* Cd₂ZnSe₂S (Cmc2₁): r2SCAN D_calc 5.24 g/cm3, energy relative to competing phases 23 meV per atom, cohesive energy (E_coh) 2.75 eV per atom
* alpha-Zr (P63/mmc): r2SCAN D_calc 6.45 g/cm3, energy relative to competing phases 12 meV per atom, cohesive energy (E_coh) 5.68 eV per atom, DOS at the Fermi level 0.76 per eV per atom [experiment: density = 6.506 g/cm³ (hexagonal, 293 K), cohesive energy = 6.34 eV per atom]
* Ni2P2O7 (C2/m): r2SCAN+U D_calc 4.18 g/cm3, energy relative to competing phases 10 meV per atom [experiment: density = 4.1698 g/cm³ (β, single crystal, 853 K, X-ray density, high-temperature Weissenberg X-ray)]
* Pd₂InSe₃ (palladium indium selenide) (P3̄m1): r2SCAN+rVV10 D_calc 7.55 g/cm3, energy relative to competing phases 38 meV per atom, cohesive energy (E_coh) 3.73 eV per atom, DOS at the Fermi level 0.40 per eV per atom
* MgBeSe₂ (magnesium beryllium selenide) (Pna2₁): r2SCAN D_calc 3.72 g/cm3, energy relative to competing phases 38 meV per atom, cohesive energy (E_coh) 3.81 eV per atom
* Ba₆Sb₃O₂ (I4/mmm): rev-vdW-DF2 D_calc 5.24 g/cm3, energy relative to competing phases 45 meV per atom, DOS at the Fermi level 0.58 per eV per atom
* MnTiO₄ (manganese titanium oxide) (P2₁/c): r2SCAN+U D_calc 4.68 g/cm3, energy relative to competing phases 18 meV per atom
* Pr₃Mo₂N₆ (praseodymium molybdenum nitride) (I4/mmm): r2SCAN D_calc 7.40 g/cm3, energy relative to competing phases 26 meV per atom, DOS at the Fermi level 0.35 per eV per atom